Computed values

- Sb2AsPO10 (C2): PBE mass per unit volume 4.494 g/cm3, average nearest-neighbor distance ⟨dNN⟩ 1.724 Å, lattice parameter a 6.860 Å, cell parameter along the b axis 8.472 Å, cell parameter along the c axis 7.169 Å, β (conventional cell) 115.4 °
- SnPb3Ge4 (I-42m): r²SCAN mass per unit volume 6.878 g/cm3, average nearest-neighbor distance ⟨dNN⟩ 2.697 Å, lattice parameter a 6.290 Å, cell parameter along the c axis 12.58 Å, mean nearest-neighbour (NN) distance of lead for a coordination number of 4 2.742 Å
- Cs4BiNbBr9Cl3 (Cm): PBE mass per unit volume 3.761 g/cm3, average nearest-neighbor distance ⟨dNN⟩ 2.856 Å, lattice parameter a 13.80 Å, cell parameter along the b axis 8.059 Å, cell parameter along the c axis 14.03 Å, β (conventional cell) 110.1 °
- NbW3S5Te3 (Cm): PBE+D3(BJ) mass per unit volume 8.088 g/cm3, average nearest-neighbor distance ⟨dNN⟩ 2.492 Å, lattice parameter a 26.64 Å, cell parameter along the b axis 3.262 Å, cell parameter along the c axis 5.692 Å, β (conventional cell) 99.58 °
- HfC (I4/mmm): PBEsol mass per unit volume 12.96 g/cm3, average nearest-neighbor distance ⟨dNN⟩ 2.302 Å, mean nearest-neighbour (NN) distance of hafnium for a coordination number of 6 2.303 Å [lab value: HfC (Fm-3m): density = 12.7 g/cm³ (ceramic, 298 K)]
- Mg3Sc (Imm2): PBEsol mass per unit volume 2.138 g/cm3, average nearest-neighbor distance ⟨dNN⟩ 3.108 Å, lattice parameter a 3.108 Å, cell parameter along the b axis 10.45 Å, cell parameter along the c axis 5.637 Å, mean nearest-neighbour (NN) distance of scandium for a coordination number of 12 3.190 Å
- YLu3O6 (R3): PBEsol mass per unit volume 8.651 g/cm3, average nearest-neighbor distance ⟨dNN⟩ 2.178 Å, lattice parameter a 5.647 Å, cell parameter along the c axis 14.80 Å, mean nearest-neighbour (NN) distance of yttrium for a coordination number of 6 2.278 Å, mean nearest-neighbour (NN) distance of lutetium for a coordination number of 6 2.232 Å
- As2CrO6 (P-31m): PBEsol mass per unit volume 5.413 g/cm3